Computed values

r²SCAN+rVV10 run on monoclinic CuLu2LiSe4 [Pm] finished: volume per atom = 22.6 Å^3/atom
r²SCAN run on Ni8RuPt7 [P4/mmm] finished: volume per atom = 13.1 Å^3/atom
r²SCAN run on hexagonal AlFe3Te2 [P6_3/mmc] finished: volume per atom = 20.7 Å^3/atom
r²SCAN+rVV10 run on NaAlSnP2 [P3m1] finished: volume per atom = 23.7 Å^3/atom
r²SCAN run on tetragonal MgSm2Si2 [P4/mbm] finished: volume per atom = 23.0 Å^3/atom
r²SCAN run on rhombohedral InZn5Te6 [R3m] finished: volume per atom = 29.3 Å^3/atom
r²SCAN+rVV10 run on BaCaY2F10 [Cc] finished: volume per atom = 13.6 Å^3/atom
r²SCAN+rVV10 run on CsRbAgNbS4 [C2/c] finished: volume per atom = 30.3 Å^3/atom